Computed values

We ran PBEsol ΔSCF on r²SCAN+rVV10 geometries on a Si atom (in Cl2HSi; bonded to H and 2 Cl, and to Si of the surface) of reacted SiHCl3 (split into Cl2HSi (on Si and Ti) and Cl (on Ti)) on clean C54-TiSi2(001) (coverage 0.64 per nm²) (remark: not checked against measurements; the thin slab distorts; the surface is metastable, as it has a lower form; other products may be lower) and found that its shift in silicon 2p3/2 binding energy, after addition of the substrate's work function before adsorption, from that of silicon bonded to H and 3 Cl in SiHCl3 vapour is -3.94 eV.
When the aqueous-phase reaction between H2O2 and GeH2(GeH3)2 forming H2O and GeH2(GeH3)(OGeH3) (undissociated molecules at 1 mol/L in pure water, no explicit solvent) is calculated with r²SCAN-D4/SMD//B3LYP-D4 (remark: checked against only a few measurements), the free energy of reaction ΔGr (T = 25 °C) is -334.5 kJ mol⁻¹.
When the complexation of aqueous [Hf(OH)4(H2O)2] by C2H2O4 to form [Hf(C2O4)(OH)2(H2O)3] with loss of H2O (ligand, in any protonation state: oxalate) is calculated with r²SCAN-D4/SMD//B3LYP-D4 with 12 explicit outer waters (remark: not checked against measurements, and ωB97M-V/SMD's mean absolute error on binding constants is 1.8 log units), the decadic logarithm of Keq at 25 °C is 14.6.
We ran HSE06 on r²SCAN geometries on the As vacancy at the Ga-core 90° Shockley partial in gallium monoarsenide [F-43m, no. 216] (Burgers vector 1/6⟨112⟩, line along ⟨110⟩, glide plane (111), core structure: glide set, with the double-period reconstruction, one defect per 16.0 Å of line) (remark: not checked against measurements) and found that its equilibrium charge state q at the dislocation core for EF = E_VBM + Eg/2 is 1 e, its lowest-formation-energy charge state in the bulk crystal, EF at midgap is 1 e, its charge transition level ε(+3/+1) in the bulk, relative to the VBM is 0.08 eV, its charge transition level ε(+1/-1) in the bulk, relative to the VBM is 0.80 eV and its charge transition level ε(-1/-3) in the bulk, relative to the VBM is 1.13 eV.
When phenol adsorbed on bare Si(100), with buckled dimers (p(2×2)) (coverage 0.85 per nm², intact) is calculated with HSE06-D3//r²SCAN+rVV10 (remark: the same calculation in r2SCAN+rVV10 missed its lab check), the ΔE_ads (negative means binding) is -1.84 eV.
We ran HSE06-D3(BJ)//r²SCAN+rVV10 on the reaction Ge-H* + AlMe2(OiPr) → Ge-AlMe(OiPr)* + CH4 (ligand exchange on a hydrogen-ended surface) on Ge(100)-(2×1), with one H on each dimer atom (1.28 nm² cell) (remark: not checked against measurements) and found that its activation energy from the adsorbed state is 1.00 eV, its apparent activation energy (TS relative to the separated reactants) is 0.25 eV, its Eb,rev referenced to the adsorbed products is 1.68 eV and its overall energy barrier including desorption (largest rise from any state to a later one) is 1.00 eV.
When a free-standing 0.47 nm diameter [110] nanowire of NiSi2 [Fm-3m] (5 atoms per repeat, as Ni2Si3) is calculated with RPBE on rescaled r²SCAN geometries (remark: its moments gain little, and may vanish with more k-points), the density of states at the Fermi level is 0.760 states/(eV atom).
We ran r2SCAN meta-GGA on a Zn atom (with a share of the trapped electrons; neighbours O at 1.95, 2.10 and 2.28 Å; nearest metal In at 2.68 Å; 2.45 Å from the defect) at interstitial H (charge -1; as a hydroxyl; nearest metals Zn at 2.4 Å, Zn at 2.4 Å, In at 2.7 Å, In at 2.7 Å and Ga at 2.7 Å) in amorphous InGaZnO_x (In/Ga/Zn molar ratio 5/1/3) (remark: such values missed their lab check; a learned potential made the glass; it may ionize in a larger cell; metals trap two of the electrons, and in HSE06 such forms are almost never as stable as charge +1) and found that its ⁶⁷Zn C_Q is -22.5 MHz and its asymmetry ηQ of the quadrupole coupling tensor is 0.50.
We ran DFT (PBEsol) on the band of the O-H stretch of weakly hydrogen-bonded OH bonded to Si (the lower in wavenumber of 2 such; one mode per cell) at the reacting site after the step O-H* + MoOCl4 → O-MoOCl3* + HCl on α-cristobalite SiO2(101) with a single-silanol density of 4.9 nm⁻² (1.6 nm² cell) (remark: not checked against measurements; the product may have lower forms) and found that its integrated IR absorption intensity per cell, polarised along the surface normal is 190 km/mol.
We ran harmonic transition-state theory on r²SCAN+rVV10//rev-vdW-DF2 on the elementary step RuO3(OH)* + * → RuO3* + OH* on Al-terminated RuAl(100) (remark: the same calculation in rev-vdW-DF2 missed its lab check on barriers) and found that its log10 of the forward rate constant in s⁻¹ at 200 °C is 8.1, its log10 of the forward rate constant in s⁻¹ at 300 °C is 9.0, its log10 of the forward rate constant in s⁻¹ at 400 °C is 9.6 and its log10 of the reverse rate constant in s⁻¹ at 300 °C, per site at unit coverages is 11.6.
We ran PBE0-D3(BJ) on gaseous Te(SMe)2 and found that its magnitude of the dipole moment is 0.49 D, its E_HOMO is -6.42 eV, its calculated frontier orbital energy gap is 5.07 eV, its zero-point correction is 205.0 kJ mol⁻¹, its S⦵(298 K) is 393 J/(mol K) and its harmonic frequency of the mode with the highest IR intensity is 3058 cm⁻¹.
When adsorbed CH2CH2OH on Mo(110) is calculated with rev-vdW-DF2, the r(O–H) within the adsorbate is 0.98 Å.
We ran r²SCAN+rVV10//rev-vdW-DF2 on HCO adsorbed on the Rh(111) surface precovered with 6.0 × 10^14 Cl atoms/cm² (1.01 nm² cell) (remark: the same calculation in rev-vdW-DF2 missed its lab check on clean surfaces; an adsorbed state may be short-lived; the slab's lower magnetic state isn't used) and found that its shift in adsorption energy vs. the clean surface (positive if weaker) is 0.31 eV.
When the gas-phase ligand exchange Pt(MeCp)(CH3)3 + BCl3 → Pt(MeCp)(CH3)2Cl + BCl2CH3 is calculated with ωB97M-V//ωB97X-D3(BJ) (remark: not checked against measurements; part of the path wasn't followed, so the barrier may be higher), the Δ‡H at 298 K (singlet PES, referenced to separated reactants) is 63.7 kJ mol⁻¹.
When the gas-phase abstraction Ni(tmeda)Cl2 + CH3 → Ni(CH3N(CH3)CH2CHN(CH3)CH3)Cl2 + CH4 (tmeda: tetramethylethylenediamine) is calculated with transition-state theory with Eckart tunneling on PW6B95-D3(BJ)//ωB97X-D3(BJ) (remark: not checked against measurements; spin-contaminated), the decadic logarithm of the reaction rate constant in cm³ per molecule per second at 100 °C in the high-pressure limit is -17.2, the decadic logarithm of the reaction rate constant in cm³ per molecule per second at 200 °C in the high-pressure limit is -16.5, the decadic logarithm of the reaction rate constant in cm³ per molecule per second at 300 °C in the high-pressure limit is -16.0 and the decadic logarithm of the reaction rate constant in cm³ per molecule per second at 400 °C in the high-pressure limit is -15.6.
When (0001)-oriented wurtzite Al0.67Sc0.33N between short-circuited nitrogen-terminated HfN(111) electrodes (8 cation planes thick, ordered alloy with zigzag chains of the rarer cation, rock-salt HfN strained to fit the film, abrupt single-domain model) is calculated with self-consistent HSE06 on r²SCAN+rVV10 geometries (remark: the same calculation in HSE06 missed its lab check; an electrode reconstructed; a hybrid is unreliable in the metal), the n-type Schottky barrier with polarisation pointing away from the interface is 2.37 eV, the n-type SBH (polarization into the interface) is 1.46 eV, the hole barrier Φh at the interface with negative bound polarization charge is 1.66 eV and the hole Schottky barrier height with polarization pointing toward the interface is 2.58 eV.
When one additional C atom incorporated in an amorphous Ti42Si8N50 matrix (in one cell, at the most stable site, with nearby atoms Si 1.88, Ti 2.09, Ti 2.18, Ti 2.23, Ti 2.30, Ti 2.30 Å away, without zero-point energy) is calculated with RPBE on rescaled r²SCAN geometries (remark: not checked against measurements; a learned potential made the glass), the solution energy at the most stable site (per atom, from diamond) is -0.01 eV.
When hcp Ru(0001) with 7.9 nm⁻² of Ti, randomly deposited and then annealed (mean of 2 samples, 101 Å² surface cell) is calculated with r2SCAN meta-GGA (remark: not checked against measurements; the added atoms have clustered; the samples are probably one ordered structure), the k∥-conserving fraction of electron reflection is 0.29 and the interband reflection fraction for electrons is 0.50.
We ran r²SCAN+rVV10 on the reaction O(surface) + 2 HF(g) → 2 F(surface) + H2O(g) on initially clean a-Al2O3 after O → 2 F exchange at 9.9 O sites per nm² (1.11 nm² cell) (remark: not checked against measurements; a rebuilt layer, which a real surface needn't reach; one patch of a glass that a learned potential made; the slab may be too thin) and found that its mean reaction energy between zero coverage and this coverage is -1.89 eV and its avg. reaction energy, initial coverage 7.2 nm⁻², final coverage as stated is -1.52 eV.
When the aqueous cleavage of the Zn-O bond of Zn(OH)(H2O)2-OSn(OH)3 (a cluster model of an oxide of In, Ga, Zn or Sn, such as IGZO or ITO) by H2O2 (keeping its O-O bond) (3 further explicit waters, etchant at 1 mol/L, an alternative to the lowest path found, a path on which the metal first binds the new group) is calculated with PBE0-D3(BJ)/SMD//B3LYP-D4 (remark: this method missed its lab check; rough, as a constrained structure stands in for a saddle; the metal has fewer neighbors than in many solids, so may react far more easily than its film; the metal may hold too few waters; ωB97M-V's barriers on metals are below measured ones; forms with a further bridge, which can be much lower, were left out), the Gibbs free energy barrier at 25 °C (largest rise from the reactants or any preceding minimum) is 25.6 kJ mol⁻¹.
We ran r²SCAN+rVV10 on the reaction Si-O + H2O → Si-OH + H-O of one molecule with one Si-O bond in borophosphosilicate glass with three B and two P to 14 Si (modelled as Si28B6P4O75) (at one 1.64 Å bond picked as typical, with the attacked Si bonded to 4 O, and the leaving O to 2 Si at an angle of 128° to the bond, in the product) (remark: the glass is a bond-switching model) and found that its interatomic distance from the attacked Si center to the leaving-group O is 3.81 Å, its Si–O distance (attacked atom to the molecule's O) is 1.60 Å, its distance between the attacking molecule's oxygen and the transferring hydrogen is 3.33 Å and its distance between the leaving O and the transferred H is 0.97 Å.
We ran r²SCAN ΔSCF on HSE06 geometries on a Si atom (bonded to 1 H at 1.52 Å, 1 O at 1.72 Å and 3 Si at 2.36 to 2.44 Å; bonded to the added H; 0.4 Å into the Si from the interface) at interstitial H (charge -1; 0.1 Å into the Si from the interface) in a stack of SiO2 film on the Si(110) substrate (remark: atoms' shifts narrowly missed their lab check; one small model of the interface; the frozen core made Si's shifts 12% too large in test molecules) and found that its Si 2p binding energy minus its mean over interior atoms of the silicon without the defect is -0.05 eV.
When the 180° domain wall on (10-10) in wurtzite BN (the zigzag inversion boundary IDB*, at +2% biaxial strain across the polar axis) is calculated with r2SCAN meta-GGA (remark: not checked against measurements), the domain wall energy is 743.9 mJ/m², the Ea for one-step motion of the whole domain wall, per unit area is 1581.6 mJ/m² and the change in polarization across the domain wall is 413.5 μC/cm2.
When the reaction SiCl2(g) + Cl* → SiCl3* (insertion in a surface bond) at a surface Ge atom next to Si on Si(001)-(2×1)-Cl surface (2.36 nm² cell) is calculated with transition-state theory on ωB97M-V//r²SCAN+rVV10 (remark: not checked against measurements), the log10 of the gas-surface reaction rate in s⁻¹ per free site at a reactant gas pressure of 1 Torr and 400 °C is 0.1, the log10 of the gas-surface reaction rate in s⁻¹ per free site at a reactant gas pressure of 1 Torr and 600 °C is 0.4, the log10 of the gas-surface reaction rate in s⁻¹ per free site at a reactant gas pressure of 1 Torr and 800 °C is 0.7, the log10 of the gas-surface reaction rate in s⁻¹ per free site at a reactant gas pressure of 1 Torr and 1000 °C is 0.9, the log10 of the rate constant in s⁻¹ from the adsorbed state at 400 °C is 8.8 and the log10 of the rate constant in s⁻¹ from the adsorbed state at 600 °C is 9.5.